Computed values

## asymmetric 37° grain boundary (-3 1 5)/(7 -3 -8) in L10 TiAl
PBEsol + Landauer transport results
remark: the same calculation in r2SCAN missed its lab check on pure metals' clean boundaries; without spin, though a magnetic state lies lower
RA product: 1.64 fΩ m²
average electron reflection coefficient, incident from the (-3 1 5) grain: 57.9 %
average electron reflection coefficient, incident from the (7 -3 -8) grain: 59.2 %
Landauer conductance per unit area: 0.3566 ×10¹⁵ S/m²

## the Σ97 (5 5 12)[1-10] symmetric tilt grain boundary in bcc Ta
PBEsol + Landauer transport results
remark: the same calculation in r2SCAN missed its lab check; may depend on the cell's size
RA product: 0.614 fΩ m²
mean electron reflection probability: 52.2 %
Landauer conductance per unit area: 0.8503 ×10¹⁵ S/m²